Simulation summary

formula	symmetry	method	shortest Y–O bond length [angstrom]	shortest Y–Pd bond length [angstrom]
Y3PdO	Cmcm	r²SCAN	2.44	2.91